Calculated properties

formula & theory & grain boundary specific resistivity [fΩ m²] \\
\hline
Cu Σ17(410) GB + one Cu vacancy (roomy site) & LDA (CP2K, on a learned potential's structure, transmission mesh ang: 130) & 0.263 \\
Cu Σ11(113) GB + O_i (site 1) + O_i (site 2) & r2SCAN (our DFT code, on a learned potential's structure, mesh ang: 28, transmission mesh ang: 130) & 1.486 \\
a (10-12) grain boundary in Ru with O in hole 1 and C for its roomy atom and S for its tight atom & r2SCAN (our DFT code, on a learned potential's structure, cutoff ev: 500, lead ang: 30, mesh ang: 28, transmission mesh ang: 130) & 1.073 \\
Σ3 coincidence site lattice (CSL) boundary on the (112) plane of Mo & LDA (SIESTA, unrelaxed, basis: single-ζ polarised, mesh ang: 28, reach ang: 9, transmission mesh ang: 130) & 0.572 \\
Σ5(310) tungsten grain boundary with fluorine occupying interstitial position 2 & r2SCAN (CP2K, on a learned potential's structure, mesh ang: 28, transmission mesh ang: 130) & 1.525 \\
Σ19(116) boundary in molybdenum with S and O segregated to interstitial positions 1 and 2, respectively, and another O replacing the host atom at the small-volume site & r2SCAN (our DFT code, on a learned potential's structure, lead ang: 30, mesh ang: 28, transmission mesh ang: 130) & 1.414 \\
2-fold supercell of the Σ5(310) GB in Mo containing C at interstitial position 1 & r2SCAN (CP2K, on a learned potential's structure, mesh ang: 28, transmission mesh ang: 130) & 0.975 \\
(101̄3) GB in Ru & LDA (CP2K, unrelaxed, basis: double-ζ polarised, grid ry: 600, mesh ang: 28, reach ang: 12, transmission mesh ang: 130) & 0.314 \\
Σ9(114) grain boundary in Cu (structure 2) with C at both interstitial site 1 and the spacious substitutional site & r2SCAN (our DFT code, on a learned potential's structure) & 0.476 \\